Calculated properties

Al_N in the TiN(001)/a-HfO2/TiN(001) stack, interface 1, 2.6 Å from the electrode's outer plane, site bound to 5 Ti, 8.6×10¹³ /cm² by r²SCAN (remark: one site in one model; the defect moves or rebonds away from this site; includes a wider rearrangement of the stack; only its sign was checked against measurements) -> shift of the electron barrier (positive if the effective work function rises) -0.09 eV